First-principles data

formula  symmetry  case  functional  migration energy (Em) parallel to [0 0 1] [eV]  upper bound to the energy barrier for migration in three dimensions [eV]
HfSiO4  I41/amd  Mn migration by the interstitial mechanism, zircon-type, charge +3, unpaired electrons: 4  DFT (r2SCAN)  0.72  1.75